AlN (P63mc) with Te on 2.78% of the N sites (1.3×10²¹ cm⁻³), periodic array of neutral dopants, at the undoped r2SCAN lattice, site symmetry m, no spin-orbit coupling
functional: TASK on r2SCAN geometries
remark: not checked against measurements; the valence band edge is ill-defined
computed first moment of the minority-spin Te p-derived in-gap band, measured from the VBM: 0.60 eV
computed E_min − E_VBM of the minority-spin Te p in-gap band: 0.36 eV
computed top of the minority-spin Te p level in the gap above the valence band edge: 1.07 eV
occupation of the Te p level in the gap, minority spin: 100 %
fraction of the minority-spin Te p in-gap state localized on Te: 41 %